r2SCAN+rVV10 gives C₁₀H₈CoN₆O₄S₂ (space group P1̄, #2) a layer-to-layer distance in the crystal of 5.13 Å and a distance of closest approach between atoms of different layers of 2.30 Å. HSE06 gives Sr vacancy in Sr2In2O5 (space group C2/m) (remark: further charges may be stable) a trap level Et − Ev (0/2+) of 0.47 eV, a trap depth Ec − Et (0/2+) of 2.56 eV, a trap level Et − Ev (2-/0) of 0.91 eV and a trap depth Ec − Et (2-/0) of 2.12 eV. r2SCAN with HSE06 band edges predicts that O on S's site in CaZnOS (space group P63mc) has a trap level Et − Ev (2-/0) of 3.64 eV and a trap depth Ec − Et (2-/0) of 0.40 eV. r2SCAN predicts that a HfMgO₆Y₂(010) slab (space group P2₁/c, #14) (terminated by a half layer of O, with a half layer of O and YO beneath) has a filled surface-state position with respect to the VB maximum of 0.82 eV, an empty surface state depth below EC of 0.99 eV and a scalar surface stress ½ Tr f (positive if tensile) of 0.1 N/m. r2SCAN predicts that a C₂Hf₃N₂Nb(011̄8) slab (space group R3̄m, #166) (C2Hf3N2Nb-terminated, with C2Hf3N2Nb beneath) has a scalar surface stress ½ Tr f (positive if tensile) of 3.6 N/m. r2SCAN gives a Ge₄LaMn₄Y(100) slab (space group P4/mmm, #123) (LaMn₂Ge₂-terminated, with YMn₂Ge₂ beneath) a work function Φ of 3.81 eV. r2SCAN gives the (011) surface of LiB13C2 (space group Imma) (ending in Li over 2 B, from the bulk band edges) an E_vac − E_VBM of 4.65 eV. r2SCAN+rVV10 gives GeInSe (space group R3̄m, #166) an exfoliation energy per unit area of 15.7 meV Å⁻², an E_exfol/atom of 37 meV per atom, a monolayer IP of 5.73 eV, an electron affinity EEA of the free-standing monolayer of 4.53 eV and a monolayer thickness excluding van der Waals radii of 8.58 Å.